Simulation summary

We ran LDA on Pb incorporated on the In sublattice in AgZnInSe3 (space group #8) (sublattice concentration 1/6) and found that its calculated energy separation between the highest filled and lowest empty states is 0.000 eV.

We ran r²SCAN on CsKCd2P2 (space group #12) and found that its conduction-band effective mass is 0.08 mₑ.

We ran r²SCAN on Zn incorporated on the Ni sublattice in NiAl3 (space group #47) (sublattice concentration 1/8) and found that its lattice parameter a is 2.769 Å, its b is 3.706 Å, its lattice constant c is 5.449 Å, its mean distance between the dopant and its 12 nearest neighbours is 2.721 Å and its atomic volume change ΔΩ/Ω0 is 1.660 %.

We ran r²SCAN on a (10-10)-oriented surface of EuCdSn (space group #186) (4.2 Å thick film) (remark: doubtful) and found that its density of electronic states g(E) within roughly 0.2 eV on either side of the Fermi level is 1.203 states/eV per atom.

We ran GGA-PBEsol on In3GaNAs3 (space group #8) and found that its heat of formation is -0.07 eV/atom.

When Ti4NbCo5 (space group P4/mmm) is calculated with PET-OMat-S (machine-learned potential), the single-crystal elastic constant C44 is 65.22 GPa, the Poisson's ratio (Voigt–Reuss–Hill average) is 0.345, the polycrystalline longitudinal sound velocity is 5.696 km s⁻¹, the shear sound speed (polycrystalline) is 2.769 km s⁻¹ and the θD from the mean sound velocity is 389.9 K.

When Si incorporated on the Al sublattice in Ca5Ag2Al (space group #69) (sublattice concentration 1/4) is calculated with HSE, the density of electronic states g(E) within roughly 0.4 eV on either side of the Fermi level is 0.534 states/eV per atom.

We ran LDA on a (1 1 0)-oriented surface of Ti8Ir2Ga (space group #12) (4.1 Å thick film) and found that its density of electronic states g(E) within roughly 0.2 eV on either side of the Fermi level is 1.318 states/eV per atom.